With r²SCAN, we obtain for a (001)-oriented surface of monoclinic Co4Al13 (No. 12) (nonmagnetic calculation) a surface energy γ of 1.42 J m-2.
With r²SCAN, we obtain for a (120)-oriented surface of Rb3AuSn4 (No. 59) (remark: may be polar) a surface energy γ of 0.27 J m-2.
With r²SCAN, we obtain for a (10-10)-oriented surface of Ti3InC2 (No. 194) a surface energy γ of 2.03 J m-2.
Calculations on the (131) surface of Hf5NbN6 (C2/m) with PBEsol yield a surface energy γ of 1.63 J m-2.
With r²SCAN, we obtain for the (001) surface of Li3Pd3Be2 (P4mm) a surface energy γ of 0.36 J m-2.
With RPBE, we obtain for the (110) surface of BaNi2Cu3 (Cmcm) (no spin) a surface energy γ of 0.63 J m-2.
Calculations on a (102)-oriented surface of ScAsTe (No. 62) with r²SCAN+rVV10 (remark: may be polar) yield a surface energy γ of 0.79 J m-2.
With r²SCAN, we obtain for a (10-12)-oriented surface of C14 W2Ni3Si a surface energy γ of 3.21 J m-2.